{"compound": "C₆H₁₈SSi₂", "space_group": "C2/c", "system": "pressure: 2 GPa", "method": "rVV10", "electron effective mass [m_e]": 0.53}